DFT results

PBEsol run on Hf4FeZn3 [P4/mmm, No. 123], neutral Fe vacancy defect, periodic cell with 32 atoms finished: DOS within ~0.4 eV of EF = 0.579 states/eV per atom, spin polarisation in the vicinity of the Fermi level = 6.38 %, net μ_spin per cell = 0.622 μB, highest spin moment of any atom = 0.876 μB
r2SCAN run on Y8Sb3Te4S [R-3m, No. 166], substitutional Si impurity at the Sb site, 1 out of 6 finished: DOS within ~0.4 eV of EF = 0.404 states/eV per atom